Calculated properties

| crystal | space group | system | method | calculated band gap [eV] | observed |
|---|---|---|---|---|---|
| Ir4P4TeS3 | R3 | - | TASK | 1.73 | - |
| Mn5Fe | P-62m | +2.25% shear strain between [11-20] and [1-100] | DFT (LDA) | 0.00 | - |
| CsClF6 | R-3m | -2% uniaxial strain along [11-20] | DFT (r2SCAN) | 3.48 | - |
| CsAgHfF6 | P312 | - | DFT (PBEsol) | 3.32 | - |
| CsGaSe2-mC16 | - | on the lattice of CsAlSe2 | GW (G0W0@HSE06) | 4.44 | - |
| Al3B2As5 | Imm2 | +1.5% biaxial strain in the (100) plane | DFT (PBEsol) | 0.50 | - |
| Na3Li3TePo2 | Imm2 | - | DFT (r2SCAN) | 2.37 | - |
| Ag2SnTe3 | Cmc2_1 | - | hybrid DFT (HSE06) | 0.62 | Ag2SnTe3 (phase not stated): band gap 0.08 eV (electrical) |